CsZr14S12 (space group Cmmm), compare: mixture; LDA against the same mixture relaxed again; energy in LDA above the mixture of its competing phases 87 meV per atom
Rh2MnPb (space group Fm-3m); r²SCAN; largest atomic moment 4.08 μB; magnetisation 0.91 T; size of the spin polarisation at Fermi level 58 % [lab value: saturation moment per atom = 1.03 μB (L2_1)]